Simulation summary

When SrCa2F6 [P-3m1] is calculated with GW (G0W0 from PBE), the computed minimum vertical band gap is 10.58 eV.

When HfZr4NbN6 [Cm, monoclinic] (+3% (001) biaxial strain) is calculated with PET-MAD-S 1.6 (machine-learned potential), the strain energy Es is 29.09 meV atom⁻¹ and the average of the two in-plane principal stresses (tension taken as positive) is 12.49 GPa.

When In2GaAlN4 [Pm, monoclinic] (+2% strain along [010], no Poisson relaxation) is calculated with GFN1-xTB (tight binding), the strain energy Es is 2.341 meV atom⁻¹ and the uniaxial stress (tension positive) is 2.581 GPa.

We ran MACE-MPA-0 (machine-learned potential) on GdGa2AlO6 [Cm, monoclinic] (remark: without LO-TO splitting) and found that its highest phonon wavenumber at q = 0 (without LO–TO splitting) is 681 1/cm.